Calculated properties

2H-CuO₂Y | PET-OMAD-S (machine-learned potential) | bulk modulus 124 GPa
BaSr3S4 (Pm-3m) | DFT-r2SCAN | bulk modulus 50 GPa
hexagonal ClCs (P6₃/mmc, no. 194) | DFT-PBEsol | bulk modulus 11 GPa; vs experiment: ClCs (ClCs structure, Pm-3m): bulk modulus = 18.27 GPa (298 K, from single-crystal elastic constants)
rhombohedral KS₂Y (R3̄m, no. 166) | DFT-PBEsol | bulk modulus 47 GPa
trigonal InN₃Y₂ (P3̄m1, no. 164) | PET-OMat-S (machine-learned potential) | bulk modulus 152 GPa
tetragonal Bi₂ILuO₄ (P4/mmm, no. 123) | DFT-PBEsol | bulk modulus 76 GPa
tetragonal Al₃PSb₂ (I4̄m2, no. 119) | PET-OMAD-S (machine-learned potential) | bulk modulus 60 GPa
bcc Ta, at 12 GPa | PET-OMAD-S (machine-learned potential) | bulk modulus 220 GPa; vs experiment: Ta (bcc, Im-3m) at ambient pressure: bulk modulus = 191 GPa
rhombohedral ordered Sc₀.₅Ga₀.₅N (R3̄m, no. 166) | DFT-PBEsol | bulk modulus 220 GPa
Sn3Si5 (P-43m) | GFN1-xTB (tight binding) | bulk modulus 73 GPa
Be (P63/mmc) | DFT-PBEsol | bulk modulus 124 GPa; vs experiment: bulk modulus = 115 GPa (polycrystal, grade I-701-H)
orthorhombic AlN₄Sc₂Y (Cmmm, no. 65) | DFT-PBEsol | bulk modulus 205 GPa
tetragonal ordered Hf₀.₅Ti₀.₅Ge (P4/mmm, no. 123) | DFT-PBEsol | bulk modulus 120 GPa
B2 CaTl | PET-OMAD-S (machine-learned potential) | bulk modulus 35 GPa
rock-salt BiSc | DFT-PBE | bulk modulus 59 GPa
tetragonal NTaV (P4/nmm, no. 129) | PET-OMAD-S (machine-learned potential) | bulk modulus 269 GPa